Simulation summary

otherwise H-covered Si(001) with a (2×1) reconstruction, reaction SnH3* + H* → SnH2* + H2(g) (elimination from an adsorbed fragment; the group's H leaves with the other site's H) at neighbouring atoms of two dimers in one row (Ge-SnH3 and Ge-H), 2.36 nm² slab cell by r²SCAN+rVV10 → TS distance between the two H atoms that become bonded 0.78 Å, TS bond length of the Sn–H bond that is cleaved 2.56 Å, TS bond length of the Ge–H bond that is cleaved 2.27 Å, lower bound on the TS imaginary frequency 69 cm^-1
Si(001) surface with a 2×1 surface unit cell and H termination, reaction H* + H* → H2(g) (recombinative desorption; both atoms leave one Ge atom) with both atoms from the first of two neighbouring top atoms that aren't dimerised (GeH-H and GeH-H), 2.36 nm² slab cell by r²SCAN+rVV10 → TS distance between the two H atoms that become bonded 1.21 Å, TS bond length of the shorter of the two Ge–H bonds that are cleaved 1.59 Å, TS bond length of the longer of the two Ge–H bonds that are cleaved 1.71 Å, lower bound on the TS imaginary frequency 1131 cm^-1
a-SiO2 surface with an areal OH density of 4.1 × 10¹⁴ cm⁻², reaction O-H* + SiHCl3 → O-SiCl3* + H2 (first ligand exchange), periodic cell with a 1.45 nm² cross section by r²SCAN+rVV10 (remark: one patch of a glass that a learned potential made) → H-H distance at the transition state (a bond that the reaction forms) 1.47 Å, TS bond length of the new Si-O bond 1.74 Å, TS bond length of the new H-O bond 1.08 Å, O-H distance at the transition state (a bond that the reaction breaks, shorter of two) 1.00 Å, O-H distance at the transition state (a bond that the reaction breaks, longer of two) 1.37 Å, TS bond length of the scissile Si-H bond 1.53 Å